| compound | case | method | remark | intensity-weighted average harmonic wavenumber [cm^-1] | ω_harm (D in place of H) [cm^-1] |
|---|---|---|---|---|---|
| amorphous SiO2 with 4.1 OH per nm² | band of the rock of CH3 bonded to Si (mixed with the motion of the slab's own bonds; the 2nd highest in wavenumber of 3 such; 3 modes per cell) at the reacting site after the step O-H* + SiMe3(NC4H8) → O-SiMe2(NC4H8)* + CH4, 1.5 nm² cell | r²SCAN+rVV10 | such values missed their lab check in r2SCAN+rVV10; one small patch, and a learned potential made the glass; the product may have lower forms | 748 | 605 |